Computed values

Compound  System  Method  Remark  Back-reaction barrier from the surface-bound products [eV]
α-cristobalite SiO2(101) with a single-silanol surface concentration of 4.9 × 10¹⁴ cm⁻²  reaction O-SiHCl2* + OH → O-SiCl2* + H2O (hydrogen abstraction by a radical; following O-H* + SiHCl3 → O-SiHCl2* + HCl; the grafted Si is bonded to one O of the surface), 1.63 nm² cell  rev-vdW-DF2//r2SCAN+rVV10  not checked against measurements; a higher saddle may lie on the way; depends by tenths of an eV on whether the radical is hydrogen-bonded; depends on whether the radical takes a hydrogen bond; the saddle covers only a later part of the step; the saddle covers only part of the step  1.14